First-principles data

crystal & system & method & ground-state Bader charge of Mo [e] & final-state Bader charge of Mo, including the core-hole charge [e] \\
\hline
p(2×1)-O/Mo(110) (0.5 ML, threefold hollow) & surface Mo atom (bonded to O and 10 Mo, and to F of the adsorbate; 1.1 Å below the adsorbate-free surface's top heavy atom) beside intact adsorbed CF2, surface concentration Γ = 0.89 nm⁻² & r²SCAN on r²SCAN+rVV10 geometries & 0.51 & 0.07 \\